{"formula": "platinum silicide", "sg": "Pnma, orthorhombic", "case": "freestanding 1.03-nm-diameter nanowire oriented along the [010] direction, 20-atom Pt10Si10 repeat unit", "xc": "DFT (r2SCAN)", "remark": "this method missed its lab check on elements' work functions", "workfunction ϕ [eV]": 4.83}
{"formula": "hafnium silicate", "sg": "I41/amd, tetragonal", "case": "V_Si, charge -2, spin 1, about C2 symmetry, nucleus: O with 1 Si at 1.62 Å and 2 Hf at 2.25 to 2.27 Å, 2.22 Å from the atom with the most spin, mean of 2 alike", "xc": "hybrid DFT (HSE06)", "remark": "this charge is never the stable one", "smallest-magnitude principal value of the ¹⁷O hyperfine tensor [MHz]": -32.5, "intermediate-magnitude principal value of the ¹⁷O hyperfine tensor [MHz]": -32.7, "¹⁷O A-tensor eigenvalue of largest magnitude [MHz]": -53.2, "core spin-polarisation contribution to A_iso(¹⁷O) [MHz]": 4.98}